ordered Ge<sub>0.5</sub>Si<sub>0.5</sub>C (#160), (11-20) in-plane biaxial strain of +1% by DFT-PBEsol → a-axis length 3.176 Å, c 15.62 Å, density 4.584 g/cm3, ⟨d<sub>NN</sub>⟩ 1.915 Å, d<sub>min</sub>(Ge–first shell) 1.954 Å, distance from germanium to the furthest atom in its first coordination sphere 2.006 Å